Computed values

## triclinic HO$_{5}$PSn (P$\bar{1}$)
r2SCAN results
mean Bader charge (Sn): 2.73 e
mean Bader charge (H): 0.64 e
mean Bader charge (P): 3.90 e
mean Bader charge (O): -1.46 e

## ScIrTe (F-43m)
r2SCAN results
bulk over shear modulus: 2.16
longitudinal sound speed: 4.71 km/s
transverse sound speed: 2.52 km/s
mean sound speed: 2.81 km/s
Debye temperature: 304 K
minimum lattice thermal conductivity: 0.72 W/(m K)

## monoclinic BaBe$_{2}$F$_{8}$Mg (C2/m)
r2SCAN results
nearest neighbours (Be–F): 1.50 Å
nearest neighbours (Mg–F): 1.92 Å
nearest neighbours (Ba–F): 2.67 Å

## orthorhombic Ge$_{4}$LiPr$_{4}$ (Pnma)
r2SCAN results
nearest neighbours (Ge–Ge): 2.54 Å
nearest neighbours (Li–Ge): 2.81 Å
nearest neighbours (Pr–Ge): 3.00 Å

## trigonal Ca$_{2}$Ge$_{7}$Pt$_{12}$ (P$\bar{3}$)
r2SCAN results
field gradient Vzz (Ca): -0.55 ×10²¹ V/m²
field gradient's asymmetry (Ca): 0.00
quadrupole coupling size (Ca): 0.543 MHz
highest NQR line (Ca): 0.116 MHz

## tetragonal MgIn$_{2}$Se$_{4}$ (magnesium indium selenide) (P$\bar{4}$2m)
r²SCAN+rVV10 results
energy above hull: 13 meV/atom
cohesive energy: 3.46 eV/atom
density: 4.81 g/cm³

## SrRh2Cu (R3m)
r2SCAN results
interband ε2 (3 eV): 11
interband ε2 (5 eV): 4.8

## CH3NH3SnI3 (Pm)
r²SCAN+rVV10 results
electron mass (at 3° from a): 0.12 m_e
electron mass (along b): 0.31 m_e
electron mass (at 3° from the normal to the ab plane): 0.58 m_e

## Pd2Pt3Cu2 (C2/m)
r2SCAN results
permittivity at 633 nm (ε1): -14
permittivity at 633 nm (ε2): 22

## triclinic In$_{3}$La$_{2}$Ru$_{2}$ (P$\bar{1}$)
r2SCAN results
elastic constant (C45): -1.0 GPa
elastic constant (C46): 2.3 GPa
elastic constant (C56): -3.9 GPa

## Sr2CaAg2Al7 (R-3m)
r2SCAN results
permittivity at 633 nm (ε1): -8.4
permittivity at 633 nm (ε2): 20

## orthorhombic Ge$_{4}$Pt (Ccce)
r2SCAN results
states at Fermi level with spin-orbit coupling: 0.15 per eV per atom